Simulation summary

When TbNi₂Ge₂ [#139] is calculated with DFT-r2SCAN, the ⟨V_Bader⟩(Tb) is 16.6 Å³, the ⟨V_Bader⟩(Ni) is 13.7 Å³ and the ⟨V_Bader⟩(Ge) is 17.8 Å³. We ran DFT-r2SCAN on Mg2ScO2(BO3) [Pbam] and found that its ⟨V_Bader⟩(Mg) is 4.6 Å³, its ⟨V_Bader⟩(Sc) is 8.2 Å³, its ⟨V_Bader⟩(B) is 1.6 Å³ and its ⟨V_Bader⟩(O) is 14.2 Å³. When Tl₄YAc₃S₈ [#166] is calculated with r²SCAN+rVV10, the ⟨V_Bader⟩(Tl) is 31.9 Å³, the ⟨V_Bader⟩(Y) is 15.3 Å³, the ⟨V_Bader⟩(Ac) is 24.7 Å³ and the ⟨V_Bader⟩(S) is 32.1 Å³. We ran r²SCAN+rVV10 on Ba₃SnO [#74] and found that its ⟨V_Bader⟩(Ba) is 28.9 Å³, its ⟨V_Bader⟩(Sn) is 57.6 Å³ and its ⟨V_Bader⟩(O) is 16.2 Å³.